compound, system, functional, remark, transition-state energy referenced to the reactants at infinite separation [eV], Ea from the adsorbed state [eV], "reaction energy before product desorption, relative to the separated reactants [eV]", reaction energy from the separated reactants to the separated products [eV]
a-SiO2 with a surface OH coverage of 4.1 per nm², "reaction O-H* + AlMe2(OiPr) → O-AlMe2* + iPrOH (AlMe2(OiPr) = isopropoxodimethylaluminium) at a full inhibitor layer of bis(dimethylamino)dimethylsilane (bound by SiMe2(NMe2)2 + H* → SiC4H12N* + C2H7N; 2.1 per nm²), less one molecule per cell,, slab cell with a surface area of 1.45 nm²", optB88-vdW//r²SCAN+rVV10, not checked against measurements; one patch of a glass that a learned potential made; the reference layer relaxed to a lower form; the slab has a lower form, -1.00, 0.69, -1.86, -0.36